{"compound": "Cd2SnSiP4", "space_group": "I-4", "system": "Sn antisite on the Si site, under the most favorable growth conditions for the defect", "method": "r2SCAN with HSE06 band edges", "formation energy ΔE_f with the Fermi level at the center of the bandgap [eV]": 0.19}
{"compound": "PbZrO3", "space_group": "Amm2", "system": "(100) surface, ending in half a plane of PbO over ZrO2", "method": "r²SCAN", "calculated surface electronic gap [eV]": 3.12}
{"compound": "Bi3In5S12", "space_group": "C2/m", "system": "self-trapped hole", "method": "r²SCAN", "remark": "no self-trapped carrier was found", "energy gain of the trapped state over the delocalized state [eV]": 0.00}
{"compound": "TlBiTe2", "space_group": "R-3m", "system": "Te on Bi's site, in the growth that favours it most", "method": "r2SCAN+rVV10 with HSE06 band edges", "remark": "further charges may be stable", "formation energy E_f of the defect with charge +1 for a Fermi level at the top of the valence band [eV]": 0.05, "formation energy E_f of the defect with charge 0 for a Fermi level at the top of the valence band [eV]": 0.65, "formation energy E_f of the defect with charge -1 for a Fermi level at the top of the valence band [eV]": 1.18}
{"compound": "UFe4P12", "space_group": "Im-3", "system": "(110) surface, ending in 2 P over Fe2P2, from the bulk band edges", "method": "r²SCAN", "electron affinity χ [eV]": 4.77}
{"compound": "γ-dicalcium silicate", "space_group": "Pnma", "method": "r2SCAN with HSE06 band edges", "remark": "only lower bounds", "p-type doping limit above the VBM [eV]": 0.61, "n-type Fermi-level limit below the conduction band edge [eV]": 0.00}
{"compound": "Sr6TiO8", "space_group": "Fm-3m", "system": "Sr-site La", "method": "r2SCAN with HSE06 band edges", "remark": "further charges may be stable; Its formation energy is below zero at every Fermi level, so either the crystal takes up this defect in bulk, or a competing phase that would limit it isn't listed", "(+/0) level relative to the valence band maximum [eV]": 3.63, "(+/0) level's depth below the conduction band minimum [eV]": 1.12}
{"compound": "MnSn2 (manganese distannide)", "space_group": "I4/mcm", "system": "(1 0 0) surface plane, outermost layer 0.25 Sn (out of Sn), subsurface Mn, Sn, Sn, Mn, Sn and Sn", "method": "r²SCAN", "work function φ [eV]": 4.07}
{"compound": "alpha-quartz silica", "system": "Si-site Zn", "method": "HSE", "(-/2-) level relative to the valence band maximum [eV]": 3.26, "(-/2-) level's depth below the conduction band minimum [eV]": 4.54}
{"compound": "K2U3O8(IO3)4(0 0 1) slab", "space_group": "P-1", "system": "outermost layer OI (out of O3I), subsurface 2 O (out of O3I) and I", "method": "r²SCAN", "γ_surf [J/m^2]": 0.32}
{"compound": "BiCuSF2(1 3 0) slab", "space_group": "Cmcm", "system": "outermost layer S, subsurface Bi, from the bulk band edges", "method": "HSE", "IP [eV]": 6.23}
{"compound": "SrWO4 (strontium tungstate)", "space_group": "P4/nbm", "system": "O-site C", "method": "r2SCAN with HSE06 band edges", "luminescence band width at 300 K for capture of an electron by the defect with charge +1 [eV]": 0.69}